First-principles data

According to LDA, the (10-10) surface of Zn6S5Se [P31m] (17.2 Å film) has an ionization potential of 5.99 eV. At the PBEsol level, the (100) surface of CdSn4Te5 [I4] (9.8 Å film) shows an ionization potential of 4.19 eV. At the HSEsol level, Ba₂Si(010) [Pnma, no. 62] (10.5 Å film) shows an ionization potential of 2.22 eV. At the GAM level, a two-dimensional crystal of AlInS₃ shows an ionization potential of 7.03 eV. According to r2SCAN, ZnCd₂PbSe₄(010) [Cm, no. 8] (4.2 Å film) has an ionization potential of 5.70 eV. At the TM level, the (11-20) surface of K2Na2HgAs2 [R-3m] (10.6 Å film) shows an ionization potential of 3.20 eV. According to PBEsol, Cr₂Sr₃O₈(100) [C2, no. 5] (4.3 Å film) has an ionization potential of 2.65 eV. At the TASK level, HfGeO₄(110) [I4₁/amd, no. 141] (11.8 Å film) shows an ionization potential of 8.12 eV. At the vdW-DF-C09 level, the (001) surface of Ca8PN4 [F-43m] (10.5 Å film) shows an ionization potential of 0.99 eV. According to r2SCAN, PtSrTeO₆(112̄0) [P312, no. 149] (10.5 Å film) has an ionization potential of 6.06 eV. According to r2SCAN, the (11-20) surface of Pb4SnSSe4 [R3m] (4.3 Å film) has an ionization potential of 4.80 eV. At the HSE06 level, CdRb₂F₂Cl₂(100) [I4/mmm, no. 139] (4.6 Å film) shows an ionization potential of 7.31 eV. At the sX-LDA level, TlLiSe₂(110) [I4̄2d, no. 122] (8.4 Å film) shows an ionization potential of 6.54 eV. According to HSE12, Ag₂CaLi₂P₂(101̄1) [R3̄m, no. 166] (10.9 Å film) (remark: doubtful: this k-mesh is coarse for a metal) has an ionization potential of 3.89 eV. At the BLYP level, a two-dimensional crystal of PtSSe shows an ionization potential of 5.68 eV. According to PBEsol, a (010)-oriented film of ZnHg₃S₄ (about 8 Å thick (on the ordered crystal's own axes), with Te for the outermost S) has an ionization potential of 4.96 eV.